Crystal & Method & Remark & Formation energy relative to Mo(s), HBr(g), CH$_4$(g) and H$_2$(g) [eV] \\
\hline
Mo(C$_2$H$_4$)Br$_3$/Mo(110) & optB88-vdW//rev-vdW-DF2 & the same calculation in rev-vdW-DF2 missed its lab check; some starts fell apart, so it may be short-lived & -4.61 \\